Computed values

Ta₃HgN (space group Cmcm, no. 63) by r²SCAN+SOC => calculated band gap Eg 0.00 eV
La₃Pt₃InGaSn (space group Pm, no. 6) by r²SCAN+SOC => calculated band gap Eg 0.00 eV
MnFeAu₄Ga₂ (space group P4/mmm, no. 123) by r²SCAN => N(E) within ~0.2 eV of EF 0.335 states/eV per atom, near-EF spin polarization -12.38 %, maximum site-projected spin moment 4.287 μB, μ_orb of the most magnetic element -0.002 μB
MnCo3Fe2Ni2 (space group P-4m2) by PET-OMat-S (machine-learned potential) (remark: not the ground state) => C44 98.81 GPa, ν_VRH 0.332, polycrystalline longitudinal sound velocity 4.989 km s⁻¹, polycrystalline transverse sound velocity 2.504 km s⁻¹, θD^el 372.6 K